DFT results

r²SCAN+rVV10 run on AlN(10-10), with one NH2 on each top Al and one H on each top N, after adsorbing 2.2 HF per nm², A = 0.93 nm² per surface cell finished: back-bond scission count per cell = 0.0
r²SCAN on HSE06 geometries run on monoclinic ZrO2 [P2_1/c], Cu_Zr, charge -2, spin 1/2, about C1 symmetry, nucleus: Cu with 4 O at 1.91 to 2.10 Å, part of the defect and with the most spin (remark: not checked against measurements) finished: copper-63 quadrupolar coupling constant = 55.3 MHz